r²SCAN gives Va_Ta× in Ta2Ru3 (I4/mmm, tetragonal) (25-atom supercell) an average outward relaxation of the first-neighbor shell around the defect of -0.030 Å and a largest displacement of a host atom of 0.097 Å.